Calculations on titanium vanadium oxide (TiVO4) [P2_12_12_1, orthorhombic] with HSEsol yield a largest spin moment on one atom of 0.811 μB.
With PET-OMat-S (machine-learned potential), we obtain for In4B3N6P [R3m] a volume of 12.6 Å³/atom.
Calculations on tin titanium chloride (SnTiCl6) [Fm-3m, cubic] with PBEsol yield a median energy of the optical transitions of 3.337 eV.
With HSE06, we obtain for ThSi2-type YSi2 [I4_1/amd, tetragonal] ((001) plane strained biaxially by +3.6%, remaining dimensions unchanged) a density of states within about 0.2 eV of the Fermi level of 0.334 states/eV per atom, an energy relative to the unstrained cell of 27.40 meV/atom and a mean in-plane stress, positive in tension of 5.867 GPa.
With SevenNet-0 (machine-learned potential), we obtain for NbAu3 [Pmmn] a formation energy of -0.11 eV/atom.
Calculations on C18H10Cl2O2S2 [P-1, triclinic] (-0.75% uniaxial strain parallel to [100]) with rVV10 (remark: doubtful) yield a mean electron effective mass of 5.49 m_e.
Calculations on lutetium silver oxide (LuAgO2) [P6_3/mmc, hexagonal] with PBEsol+U+D3 yield a volume of 15.3 Å³/atom.
Calculations on TiCoCuIr [F-43m] with PET-OMat-S (machine-learned potential) yield a formation energy of -0.19 eV/atom.
With r2SCAN, we obtain for the Ta-V-Al compound TaVAl6 [Cmmm, orthorhombic] (under biaxial strain of -2% in the (010) plane) a longest distance from V to its first shell of neighbours of 2.784 Å and a strain normal to the (010) plane of 0.595 %.
With SevenNet-0 (machine-learned potential), we obtain for cesium copper carbide (CsCuC2) [P4/mmm, tetragonal] a bulk modulus of 24 GPa.
Calculations on the Ag-Co-Al compound Ag4CoAl5 [P4/mmm, tetragonal] with PBEsol yield a formation energy of -0.16 eV/atom.
Calculations on the Pt-Ni-Cu compound Pt2NiCu9 [Cmmm, orthorhombic] (under biaxial strain of +1.5% in the (001) plane) with EAM (force field) yield an energy relative to the unstrained cell of 2.029 meV/atom and a mean in-plane stress, positive in tension of 1.755 GPa.
Calculations on FeCo3B4 [Pm] (-2.25% uniaxial strain along [010]) with PBEsol yield a net magnetic moment of 0.11 μB/atom.
Calculations on the Ni-Cu compound NiCu7 [I4/mmm, tetragonal] with PBEsol yield a density of states within about 0.2 eV of the Fermi level of 0.390 states/eV per atom, a shear modulus (Hill average) of 64.68 GPa, a Young's modulus (Hill average) of 172.9 GPa, an elastic constant C11 of 223.9 GPa, an elastic constant C12 of 147.2 GPa and an elastic constant C13 of 156.7 GPa.
Calculations on Y2Pt2In [P4/mbm] (+1.5% biaxial strain in the (001) plane) with r2SCAN yield a strain normal to the (001) plane of -1.458 %.
Calculations on the Fe-Pt-Ni compound FePt2Ni8 [C2/m, monoclinic] with SevenNet-0 (machine-learned potential) yield a lowest optical phonon at the zone centre (negative if imaginary) of 78.71 cm⁻¹.